formula & case & method & shortest Nb-H distance [Å] \\
\hline
gaseous NbH4⁺ & triplet, rearranged, cation of: niobium tetrahydride & ωB97X-D3(BJ) & 1.841 \\